{"compound": "tetragonal ordered Cd0.5Hg0.5S", "space_group": "P-4m2", "method": "GGA-PBEsol", "density [g/cm^3]": 6.237, "average distance from each atom to its closest neighbor [Å]": 2.528}
{"compound": "Y2Bi2SbCl", "space_group": "P3m1", "method": "r²SCAN+D3(BJ)", "density [g/cm^3]": 6.538, "average distance from each atom to its closest neighbor [Å]": 3.027, "length of lattice vector a [Å]": 4.185, "unit-cell parameter c [Å]": 25.21, "average of the 6 shortest interatomic distances from the Sb site [Å]": 3.065}
{"compound": "trigonal YLaAl2O6", "space_group": "P-3m1", "method": "r²SCAN", "density [g/cm^3]": 4.979, "average distance from each atom to its closest neighbor [Å]": 1.944, "length of lattice vector a [Å]": 3.578, "unit-cell parameter c [Å]": 11.37, "average of the 6 shortest interatomic distances from the La site [Å]": 2.367}
{"compound": "HfMn6Ga6", "space_group": "P6/mmm", "method": "GGA-PBEsol", "density [g/cm^3]": 8.816, "average distance from each atom to its closest neighbor [Å]": 2.522, "length of lattice vector a [Å]": 4.942, "unit-cell parameter c [Å]": 8.251, "average distance from the Ga site to the atoms in its nearest-neighbour shell [Å]": 2.693}
{"compound": "hexagonal ZrN", "space_group": "P-6m2", "measured": "ZrN (fcc, Fm-3m): density = 7.32 g/cm³", "method": "GGA-PBE", "density [g/cm^3]": 7.003, "average distance from each atom to its closest neighbor [Å]": 2.328, "length of lattice vector a [Å]": 3.140, "unit-cell parameter c [Å]": 2.922, "minimum nearest-neighbour distance for Zr [Å]": 2.328}
{"compound": "SiO2", "space_group": "P6222", "measured": "density = 2.533 g/cm³ (high quartz (hexagonal, called α in source), high-temperature form), a = 4.997, c = 5.455 Å (β-quartz, high-temperature phase)", "method": "GGA-PBEsol", "density [g/cm^3]": 2.372, "average distance from each atom to its closest neighbor [Å]": 1.625, "length of lattice vector a [Å]": 5.107, "unit-cell parameter c [Å]": 5.588, "minimum nearest-neighbour distance for Si [Å]": 1.625}
{"compound": "orthorhombic CaZn2BiSb", "space_group": "Pmmm", "method": "GGA-PBEsol", "density [g/cm^3]": 5.923, "average distance from each atom to its closest neighbor [Å]": 2.704, "length of lattice vector a [Å]": 4.332, "b-axis lattice constant [Å]": 5.439, "unit-cell parameter c [Å]": 5.969, "average of the 4 shortest interatomic distances from the Bi site [Å]": 2.665}
{"compound": "tetragonal ordered Hf0.5Ti0.5SiO4", "space_group": "I-4m2", "method": "GGA-PBE", "density [g/cm^3]": 5.409, "average distance from each atom to its closest neighbor [Å]": 1.710, "length of lattice vector a [Å]": 6.501, "unit-cell parameter c [Å]": 5.964, "average of the 8 shortest interatomic distances from the Ti site [Å]": 2.138}
{"compound": "vacancy-ordered double perovskite Cs2HfI6", "measured": "a = 11.609 Å (K2PtCl6 type)", "method": "GGA-PBE", "density [g/cm^3]": 4.623, "average distance from each atom to its closest neighbor [Å]": 3.174, "length of lattice vector a [Å]": 12.01, "average of the 6 shortest interatomic distances from the Hf site [Å]": 2.867}
{"compound": "CsCl-type CsBr", "space_group": "Pm-3m", "measured": "density = 4.43 g/cm³ (initial density of shock specimen), a = 4.286 Å (CsCl type, 298 K)", "method": "GGA-PBEsol", "density [g/cm^3]": 4.639, "average distance from each atom to its closest neighbor [Å]": 3.671, "length of lattice vector a [Å]": 4.239, "average of the 8 shortest interatomic distances from the Br site [Å]": 3.671}
{"compound": "rhombohedral Ru2NiAgAl4", "space_group": "R-3m", "method": "GGA-PBE", "density [g/cm^3]": 7.174, "average distance from each atom to its closest neighbor [Å]": 2.532, "length of lattice vector a [Å]": 4.265, "unit-cell parameter c [Å]": 21.01, "average of the 8 shortest interatomic distances from the Ni site [Å]": 2.556}
{"compound": "orthorhombic Au3Ga3Sn2", "space_group": "Pmm2", "method": "GGA-PBE", "density [g/cm^3]": 9.165, "average distance from each atom to its closest neighbor [Å]": 2.644, "b-axis lattice constant [Å]": 7.852}
{"compound": "orthorhombic NiO", "space_group": "Cmc21", "measured": "NiO (Fm-3m): density = 6.67 g/cm³ (slightly nickel-deficient)", "method": "GGA-PBE", "density [g/cm^3]": 5.686, "average distance from each atom to its closest neighbor [Å]": 1.919, "length of lattice vector a [Å]": 3.100, "b-axis lattice constant [Å]": 5.240, "unit-cell parameter c [Å]": 5.372, "average of the 4 shortest interatomic distances from the Ni site [Å]": 1.937}
{"compound": "tetragonal Sn2Pb3Se4Te", "space_group": "I4mm", "method": "DFT-LDA", "density [g/cm^3]": 7.735, "average distance from each atom to its closest neighbor [Å]": 2.971, "length of lattice vector a [Å]": 4.298, "unit-cell parameter c [Å]": 30.27, "average of the 6 shortest interatomic distances from the Pb site [Å]": 3.048}
{"compound": "cubic TaGe", "space_group": "F-43m", "method": "GGA-PBEsol", "density [g/cm^3]": 8.730, "average distance from each atom to its closest neighbor [Å]": 2.502, "length of lattice vector a [Å]": 5.778, "average of the 4 shortest interatomic distances from the Ta site [Å]": 2.502}
{"compound": "cubic BaTaO3", "space_group": "Pm-3m", "method": "GGA-PBE", "density [g/cm^3]": 8.666, "average distance from each atom to its closest neighbor [Å]": 2.233, "length of lattice vector a [Å]": 4.125, "average of the 6 shortest interatomic distances from the Ta site [Å]": 2.062}
{"compound": "Al3PBiSb", "space_group": "P3m1", "method": "GGA-PBE", "density [g/cm^3]": 4.414, "average distance from each atom to its closest neighbor [Å]": 2.552, "length of lattice vector a [Å]": 4.275, "unit-cell parameter c [Å]": 10.52, "average of the 4 shortest interatomic distances from the Bi site [Å]": 2.710}
{"compound": "monoclinic ordered SnS1.25Se0.75", "space_group": "Pm", "system": "Pm-ordered, unlike-pair fraction 54%", "method": "r²SCAN+D3(BJ)", "density [g/cm^3]": 4.976, "average distance from each atom to its closest neighbor [Å]": 2.607, "length of lattice vector a [Å]": 6.437, "b-axis lattice constant [Å]": 3.724, "unit-cell parameter c [Å]": 12.14, "angle β between the conventional lattice vectors a and c [°]": 90.34}
{"compound": "antiperovskite La3AlC", "system": "+1.5% equibiaxial strain in (001)", "method": "GGA-PBE", "density [g/cm^3]": 5.261, "average distance from each atom to its closest neighbor [Å]": 2.826, "shortest C–neighbor distance in the first coordination shell [Å]": 2.579, "longest C–X distance (X = first-shell neighbor) [Å]": 2.640, "lattice strain Δd/d_0 of the (001) planes [%]": -0.846}
{"compound": "Fe2MnPt3Ni2", "space_group": "Pmmm", "method": "GGA-PBEsol", "remark": "not the ground state", "density [g/cm^3]": 13.98, "average distance from each atom to its closest neighbor [Å]": 2.617, "length of lattice vector a [Å]": 3.745, "b-axis lattice constant [Å]": 3.759, "unit-cell parameter c [Å]": 7.332, "average of the 12 shortest interatomic distances from the Mn site [Å]": 2.628}
{"compound": "trigonal In3BN4", "space_group": "P3m1", "method": "DFT-LDA", "density [g/cm^3]": 6.714, "average distance from each atom to its closest neighbor [Å]": 1.911, "length of lattice vector a [Å]": 3.289, "unit-cell parameter c [Å]": 10.86, "average of the 4 shortest interatomic distances from the In site [Å]": 2.090}
{"compound": "Pd3PtNiSi5", "space_group": "P4mm", "method": "GGA-PBE", "density [g/cm^3]": 8.557, "average distance from each atom to its closest neighbor [Å]": 2.599, "length of lattice vector a [Å]": 3.039, "unit-cell parameter c [Å]": 15.00, "average distance from the Pd site to the atoms in its nearest-neighbour shell [Å]": 2.720}
{"compound": "monoclinic ordered Hf0.5Ti0.5Se2", "space_group": "P21/m", "method": "r²SCAN", "density [g/cm^3]": 6.806, "average distance from each atom to its closest neighbor [Å]": 2.618, "length of lattice vector a [Å]": 6.784, "b-axis lattice constant [Å]": 3.840, "unit-cell parameter c [Å]": 10.66, "angle β between the conventional lattice vectors a and c [°]": 107.6}
{"compound": "orthorhombic InLi7O4", "space_group": "Pmmm", "method": "GGA-PBE", "density [g/cm^3]": 2.719, "average distance from each atom to its closest neighbor [Å]": 1.915, "length of lattice vector a [Å]": 3.091, "b-axis lattice constant [Å]": 6.272, "unit-cell parameter c [Å]": 7.163, "average of the 2 shortest interatomic distances from the Li site [Å]": 1.925}